First-principles data

Within rev-vdW-DF2, 2H-SiC [P63mc] (started as wurtzite) is found to have a longitudinal sound velocity v_l (polycrystalline) of 12.06 km s⁻¹, a S-wave velocity of the polycrystalline material of 7.639 km s⁻¹ and a Debye temperature from elastic constants of 1144 K. As measured, SiC (3C, F-43m) has a Debye temperature of 1200 K (quoted as acoustic-phonon Debye temperature, approximate). As measured, SiC (phase not stated) has a longitudinal speed of sound of 12.2 km/s (ceramic, average over several tests, plate impact tests) and a transverse speed of sound of 7485 m/s (ceramic). Within PET-OMat-S (machine-learned potential), rock-salt CrN [Fm-3m] (remark: not the ground state) is found to have a longitudinal sound velocity v_l (polycrystalline) of 7.826 km s⁻¹, a S-wave velocity of the polycrystalline material of 4.672 km s⁻¹ and a Debye temperature from elastic constants of 745.9 K. AgWO3 (silver tungsten oxide) [Pm-3m] was studied in SevenNet-l3i5 (machine-learned potential), where its longitudinal sound velocity v_l (polycrystalline) equals 4.566 km s⁻¹, its S-wave velocity of the polycrystalline material equals 1.540 km s⁻¹ and its Debye temperature from elastic constants equals 222.6 K. the Pt-Fe compound Pt3Fe [Pm-3m] (same cell size and shape as Ni3Fe) was studied in EAM (force field), where its longitudinal sound velocity v_l (polycrystalline) equals 5.526 km s⁻¹, its S-wave velocity of the polycrystalline material equals 1.622 km s⁻¹ and its Debye temperature from elastic constants equals 246.8 K.